First-principles data

Within r²SCAN on HSE06 geometries, Nb_{Al} in alpha-Al2O3 (R-3c, #167) (charge 0, spin 1, about C3 symmetry, nucleus: Al with 6 O at 1.82 to 1.99 Å, 3.24 Å from the atom with the most spin, mean of 3 alike) is found to have a ²⁷Al CQ of -3.38 MHz and a site spin magnetisation (Voronoi-cell integration) of 0.005 electrons.
A C atom (in a molecule with no bond to the surface; bonded to 3 H and C; one of 6 alike) of intact adsorbed SiH2(NHtBu)2 on β-Si3N4 (0001) facet functionalized with NH2 at 6.0/nm² and NH at 6.0/nm² (coverage 0.67 per nm²) was studied in r²SCAN ΔSCF on r²SCAN+rVV10 geometries (remark: not checked against measurements), where its core-level C 1s binding-energy shift (relative to C bonded to 3 H and C in gaseous SiH2(NHtBu)2) equals -1.19 eV, its initial-state part of the C 1s shift (relative to C bonded to 3 H and C in gaseous SiH2(NHtBu)2) equals -0.35 eV and its final-state (screening) part of the C 1s shift (relative to C bonded to 3 H and C in gaseous SiH2(NHtBu)2) equals -0.84 eV.
An O atom (of a hydroxyl; neighbours In at 2.20 Å (which has 5 O), In at 2.24 Å (6 O), In at 2.27 Å (6 O); H at 1.017 Å; 1.02 Å from the defect) at an O vacancy holding two H (charge +2; as one H on metal and a hydroxyl; the missing O was bonded to 4 In; nearest metals In at 2.2 Å, In at 2.2 Å, In at 2.2 Å, In at 2.7 Å and In at 3.8 Å) in amorphous InGaO_x (In/Ga = 3/1) was studied in LAK ΔSCF on r²SCAN geometries (remark: a learned potential made the glass; without the cell's charged background, about 0.2 eV higher per unit of positive charge), where its O 1s core-level shift (CLS) from the mean O binding energy in the pristine film equals 1.26 eV.
Within r2SCAN, an O atom (bonded to 3 In and 1 Ga; 2.68 Å from the defect) at an O vacancy (charge +2; the missing O was bonded to 2 In and 1 Ga; nearest metals Ga at 1.7 Å, In at 2.1 Å, In at 2.3 Å, In at 3.2 Å and Ga at 3.3 Å) in amorphous InGaZnO_x (In/Ga/Zn molar ratio 3/1/1) (remark: such values missed their lab check; a learned potential made the glass; the sign means little, as η is near 1) is found to have a C_Q (e²qQ/h) of ¹⁷O of -3.36 MHz and an EFG asymmetry parameter η of 0.90.
Within r²SCAN+rVV10, the reaction 1/2 I2(g) → I(surface) on I adsorbed on clean TiN(100), coverage 11.2 nm⁻² (0.71 nm² cell) (remark: not checked against measurements; a rebuilt layer, which a real surface needn't reach) is found to have a mean reaction energy between zero coverage and this coverage of -1.03 eV and a mean energy of reaction for raising the coverage from 8.4 per nm² to this value of -0.06 eV.
A Co atom (bonded to 4 C and Co, and to Ru and Al of the surface) of intact adsorbed dicobalt hexacarbonyl tert-butylacetylene on clean RuAl(110) surface (coverage 1.00 per nm²) was studied in r²SCAN on r²SCAN+rVV10 geometries (remark: partly dissociated, with a bond stretched by over 18%; at best metastable, as a reacted form is lower), where its initial-state Bader charge of Co (no core hole) equals 0.38 e, its Bader charge of Co with the core hole (hole charge included) equals 0.28 e and its extra electrons in the adsorbate's Bader volumes with the core hole relative to the ground state (overestimate of charge transfer) equals 0.94.
Within G0W0@ωB97X-D3(BJ)//ωB97X-D3(BJ), gaseous MoCl(PMe3)2 (name: chlorobis(trimethylphosphine)molybdenum) (remark: not checked against measurements) is found to have a negative of the energy of occupied level 13 relative to vacuum, counted from the highest, degenerate levels grouped of 12.1 eV, a negative of the energy of occupied level 14 relative to vacuum, counted from the highest, degenerate levels grouped of 13.9 eV, a negative of the energy of occupied level 15 relative to vacuum, counted from the highest, degenerate levels grouped of 14.2 eV, a negative of the energy of occupied level 16 relative to vacuum, counted from the highest, degenerate levels grouped of 14.5 eV, a negative of the energy of occupied level 17 relative to vacuum, counted from the highest, degenerate levels grouped of 15.0 eV and a negative of the energy of occupied level 18 relative to vacuum, counted from the highest, degenerate levels grouped of 15.4 eV.
Within r2SCAN, the bound Ar–vacancy pair, with the vacancy on the C site, in Al1 C1 Ti2 (P6_3/mmc, #194) (Ar next to 6 Ti) (remark: not checked against measurements) is found to have a vacancy trapping energy of interstitial argon neglecting zero-point energy (positive when trapping is favorable) of 0.39 eV and a binding energy Eb between the vacancy and the Ar interstitial (zero-point vibrations included, positive if binding is favourable) of 0.38 eV.
Mo_{Ga} in β-Ga2O3 (C2/m, #12) (on the Ga site with 6 O neighbours at a mean 2.00 Å, net spin 2 μB at charge +1 and 3 μB at charge 0) was studied in DD-r²SCAN (remark: such values missed their lab check), where its vertical transition energy for radiative electron capture, initial charge state +1 equals 0.85 eV and its vertical optical ionization energy, electron to the conduction band, initial charge state 0 equals 2.95 eV.
Within optB88-vdW//rev-vdW-DF2, CH2OH adsorbed on Mo(321) precovered with 2.7 CH2CHCH2 per nm² (1.11 nm² cell) (remark: the same calculation in rev-vdW-DF2 missed its lab check on clean surfaces) is found to have a ΔEf (vs. CH4(g), H2O(g), H2(g)) of 0.61 eV and a shift in adsorption energy vs. the clean surface (positive if weaker) of 0.33 eV.
Within PBEsol, the W_Si substitutional defect at the (103) symmetric [010]-tilt grain boundary in C11b WSi2 (one antisite atom per 1.00 nm²) (remark: not checked against measurements) is found to have a min E_seg vs. substitutional solute in bulk WSi2 (E_seg < 0: segregation favored) of -1.77 eV.
Ni_{i} migration in α-quartz GeO2 (P3_121, #152) (path: the lowest for long-range travel along one line, charge +2) was studied in PBEsol (remark: a rival form or path lies close; not checked against measurements), where its activation volume for migration (positive when the barrier increases with pressure) equals 1.4 Å³.